DFT results

- tetragonal calcium scandium antimonide CaScSb (I4/mmm), neutral Sc vacancy, 30-atom cell, from the pure elements: PET-MAD-S 1.6 (machine-learned potential) defect formation energy 0.71 eV